Simulation summary

When a surface Hf atom (bonded to 6 O, and to N of the adsorbate; 0.9 Å below the adsorbate-free surface's top heavy atom) beside reacted SiH2(NHtBu)2 (split into C4H12NSi (on Hf and O) and C4H10N (on Hf)) on pristine (-111) facet of m-HfO<sub>2</sub> (coverage = 0.76/nm2) is calculated with PBEsol ΔSCF on r²SCAN+rVV10 geometries (remark: its lab check passed, but had no case like this; its calibration, in a metal, may not carry over; other products may be lower; less sure for a transition metal in a compound), the core-level Hf 4f7/2 binding energy (from the vacuum level of the adsorbate-free surface, calibrated to one measured line) is 21.49 eV.